Calculations on a Hf atom (bonded to 3 N and 2 C, and to 2 O of the surface) of intact adsorbed HfCp(NMe2)3 on hydroxylated (001) face of monoclinic-phase HfO₂ bearing 7.6 bridging OH groups per square nanometer (coverage 0.95 per nm²) with PBEsol ΔSCF on r2SCAN+rVV10 geometries (remark: its lab check passed, but had no case like this; partly dissociated, with a bond stretched by over 18%; at best metastable, as a reacted form is lower; less sure for a transition metal in a compound) yield a hafnium 4f7/2 core-electron binding energy shift (ΔCEBE) from the same level in the substrate of -0.64 eV.